Computed values

Crystal & Space group & Functional & Formation energy [eV per atom] & experimental value \\
\hline
SnZnCa & P6$_{3}$mc & r2SCAN & -0.59 & - \\
Cu$_{7}$Mn & Fm-3m & r2SCAN & 0.01 & - \\
MnK$_{4}$F$_{6}$ & R-3c & r2SCAN+U & -2.98 & - \\
ordered MgSn$_{0.5}$Si$_{0.5}$As$_{2}$ & I-4 & r2SCAN+rVV10 & -0.40 & - \\
Ta$_{3}$K$_{4}$O$_{10}$ & I4/mmm & r2SCAN & -2.70 & - \\
Al$_{4}$Mn & I4/m & r2SCAN & -0.15 & Al4Mn (phase not stated): formation enthalpy -20.6 kcal/mol, or -0.179 eV/atom (298 K) \\
RuBaB & P4/nmm & LDA & -0.21 & - \\
LiV4O5F7 & P1 & r2SCAN+U & -2.81 & - \\
CoFeB$_{2}$ & Pmn2$_{1}$ & r2SCAN & -0.24 & - \\
Sr3CuRhO6 & C2/c & r2SCAN & -2.13 & - \\
Al$_{3}$Fe$_{4}$Si & P4/mmm & r2SCAN & -0.23 & - \\
α-copper(II) metavanadate & - & r2SCAN+U+rVV10 & -1.98 & - \\
V$_{2}$Al$_{4}$O$_{9}$ & P-3c1 & r2SCAN+U & -3.07 & - \\
Ni$_{3}$Ca$_{4}$C$_{5}$ & C2/m & r2SCAN & -0.26 & - \\
Ti3Pt & Pm-3n & r2SCAN & -0.69 & - \\
Ti$_{6}$CN$_{3}$ & P2$_{1}$/m & r2SCAN & -1.39 & - \\